Calculated properties

Compound & Space group & Case & Functional & Number of broken bonds per unit area [per nm²] & Constrained (uniaxial-strain) modulus M normal to the plane [GPa] \\
\hline
Mo (molybdenum) & Im$\bar{3}$m, No. 229 & cleavage along the (110) plane, fracture between adjacent planes of atoms initially 2.23 Å apart & r2SCAN meta-GGA & 57.0 & 427 \\